Computed values

Compound	Symmetry	System	Method	Result
GeSi5N8	Pm	-1.5% biaxial strain in the (010) plane	PBEsol	energy relative to the unstrained cell 8.009 meV/atom; mean in-plane stress, positive in tension -7.946 GPa
InGaAsSb	Pmm2, #25	uniaxially strained by -0.75% along [010]	PBEsol	longest distance from In to its first shell of neighbours 2.775 Å; mean transverse strain 0.196 %
AgZn	P4/mmm, #123	-	MACE-MPA-0 (machine-learned potential)	energy relative to the CsCl type structure 0.00 meV/atom
half-Heusler LuPtBi	-	-	PBEsol	volume 23.6 Å³ per atom